| Formula | System | Functional | Remark | Smallest-magnitude principal value of the ²⁷Al hyperfine tensor [MHz] | ²⁷Al principal hyperfine constant A_ii (middle in magnitude) [MHz] | ²⁷Al principal hyperfine constant A_ii (largest in magnitude) [MHz] |
|---|---|---|---|---|---|---|
| wurtzite aluminium nitride | boron-vacancy pair (B_Al–Va_Al), charge -1, spin 1, about C1 symmetry, nucleus: Al with 4 N at 1.87 to 1.93 Å, 3.02 Å from the atom with the most spin | HSE06 | the isotropic part lacks core polarization | -13.6 | -14.9 | -15.3 |